crystal & space group & system & functional & remark & result & measured \\
\hline
zirconium sulfocarbide MAX phase & - & neutral S self-interstitial, simulation box of 32 atoms & DFT (r2SCAN) & - & average DOS within approximately ±0.4 eV of the Fermi level 0.243 states/eV per atom & - \\
SiGe$_3$O$_8$ & C2 & - & DFT (PBEsol) & - & a-axis lattice constant 7.037 Å; cell length b 7.028 Å; length of lattice vector c 7.094 Å; conventional-cell β 90.03 degrees & - \\
InSc$_4$N$_5$ & I4/m & - & DFT (PBE) & - & static k value 47 & - \\
AlAs (aluminium arsenide) & - & (110)-oriented surface, 18.2 Å slab & DFT (r2SCAN) & - & E$_{vac}$ − E$_{VBM}$ 5.6 eV & AlAs (F-43m): ionisation energy = 6 eV \\
CuSnO$_2$ & Cm & isolated sheet, 2 layers thick & DFT-LDA & - & DOS(E$_F$) 0.272 states/eV per atom & - \\
matlockite PbFCl & P4/nmm & (100) surface, 10.0 Å film & DFT (PBE) & - & surface energy 0.3 J m⁻² & - \\
PtIr$_4$ & I4/m & - & DFT (PBEsol) & - & a-axis lattice constant 6.088 Å; length of lattice vector c 3.847 Å; mass density 22.45 g cm⁻³; avg. NN distance r$_{NN}$ 2.695 Å; smallest interatomic separation 2.687 Å & - \\
SnCu$_3$ & P6$_3$/mmc & substitutional Au on the Cu site, 1 out of 18 & DFT (PBEsol) & - & a-axis lattice constant 5.509 Å; length of lattice vector c 4.289 Å; average of the 12 shortest interatomic distances from the doping site 2.755 Å; ΔV/V (per-atom volumes) 2.141 % & - \\
PdPtSTe & Pmm2 & neutral Pd-on-Pt antisite, 32-atom cell & DFT (PBEsol) & - & mean radial displacement of the defect's first coordination shell (positive outward) 0.005 Å; maximum host-atom displacement Δr$_{max}$ 0.027 Å & - \\
Zn$_5$MgO$_6$ & P31m & (10$\bar{1}$0)-oriented surface, 14.8 Å slab & PBE+D3(BJ) & - & theoretical energy band gap 1.4 eV & - \\
Cs$_2$GeCl$_6$ (caesium hexachlorogermanate) & Fm$\bar{3}$m & neutral Cs self-interstitial, simulation box of 36 atoms & optB86b-vdW & doubtful & net magnetic moment of the simulation cell (spin only) 0.002 μ_B; largest single-site spin moment (m$_{max}$) 0.000 μ_B & - \\
Al3GaO6 & Pm & - & PW91 & doubtful: it includes the strain energy of another functional's geometry & Al$_2$O$_3$–Ga$_2$O$_3$ mixing energy (R3m endmembers as reference) -22.77 meV per atom & - \\
MgCuAl4O8 & No. 216 & neutral oxygen vacancy defect (next to 3 Al and 1 Mg), calculated in a cell of 28 atoms & DFT (PBEsol) & doubtful & spin polarisation near the Fermi level -23.54 %; net magnetic moment of the simulation cell (spin only) 0.504 μ_B & - \\
SnPbSe$_2$ & R$\bar{3}$m & (11$\bar{2}$0)-oriented surface, 4.3 Å slab & DFT (PBEsol) & - & E$_{vac}$ − E$_{VBM}$ 4.7 eV & - \\
Rb$_5$KF$_6$ & C2/m & - & DFT (PBEsol) & - & average electron effective mass 0.48 mₑ & - \\
InGaN2 & R3m & O substituting for N (next to 1 Ga and 3 In), 1 in 14 & DFT (PBE) & - & a-axis lattice constant 3.393 Å; length of lattice vector c 16.79 Å; average of the 4 shortest interatomic distances from the doping site 2.147 Å; ΔV/V (per-atom volumes) 0.746 % & - \\
TiNbC2 & P4/mmm & (110) surface, 6.6 Å film & DFT (PBE) & doubtful: it includes the strain energy of another functional's geometry & surface energy 1.4 J m⁻² & - \\
Bi$_2$MnTe$_4$ & - & isolated sheet & LAK & - & electron affinity 3.8 eV & - \\
B1 barium monotelluride & - & neutral Ba vacancy, 32-atom simulation cell, Te-rich chemical potentials & DFT-LDA & - & formation enthalpy 2.6 eV & - \\
ZnSiN$_2$ (zinc silicon nitride) & P3m1 & neutral Si vacancy, simulation box of 36 atoms & DFT (PBEsol) & doubtful: the moment doesn't fit the electron count, so bands are partly filled on this k-mesh & net magnetic moment of the simulation cell (spin only) 1.281 μ_B; largest single-site spin moment (m$_{max}$) 0.132 μ_B & - \\
CuAu-ordered Ga2SbAs & P-4m2 & - & DFT (PBEsol) & - & bulk modulus K 59 GPa & - \\
H4MnO2Cl2 & C2/m & - & DFT (PBE) & - & magnetization M 0.6 μB per atom & - \\
MoHfCN & P3 & substitutional Ru on the Mo site (6-fold site), 1 out of 9 & DFT (r2SCAN) & doubtful: it includes the strain energy of another functional's geometry & energy of substitution 2.0 eV & - \\
Ga$_2$PAs & P3m1 & (11$\bar{2}$0)-oriented surface, 3.9 Å slab & HSE06@PBE & - & theoretical smallest direct gap 2.570 eV & GaP0.5As0.5 (alloy, F-43m): smallest direct gap = 2.04 eV (polycrystal, 1e+17 carriers per cm³, 300 K, electroreflectance) \\
Zr$_3$HfO$_8$ & Pmm2 & - & LAK & - & theoretical largest spacing between adjacent energy levels near the Fermi level 4.843 eV; theoretical ε(lowest unoccupied) − ε(highest occupied) 4.843 eV & - \\
AlBN$_2$ & P3m1 & (11$\bar{2}$0)-oriented surface, 12.8 Å slab & DFT (PBEsol) & - & E$_{vac}$ − E$_{VBM}$ 4.5 eV & - \\
BaSi & - & (100) film, about 7 Å thick, with La for the outermost Ba & DFT (PBEsol) & - & theoretical energy band gap 0.0 eV & - \\
MnYAs$_2$ & P4/nmm & (100)-oriented surface, 7.7 Å slab & DFT (r2SCAN) & - & magnetization M 0.6 μB per atom & - \\
InBi$_8$LiTe$_{14}$ & P2/m & - & PBE+D3 & - & theoretical energy band gap 0.0 eV & - \\
Nb$_2$TaN$_3$ & P2$_1$/m & substitutional F on the N site (next to 3 Nb and 3 Ta), 16.7% F doping & DFT (PBEsol) & - & a-axis lattice constant 5.829 Å; cell length b 2.972 Å; length of lattice vector c 7.865 Å; average of the 6 shortest interatomic distances from the doping site 2.461 Å; ΔV/V (per-atom volumes) 7.231 % & - \\
Ga$_3$PAs$_2$ & Imm2 & (010)-oriented surface, 17.8 Å slab & PBE+D3 & - & surface energy 0.8 J m⁻² & - \\
CdPbTe$_2$ & R$\bar{3}$m & (11$\bar{2}$0)-oriented surface, 4.4 Å slab & DFT (PBEsol) & - & surface energy 0.2 J m⁻² & - \\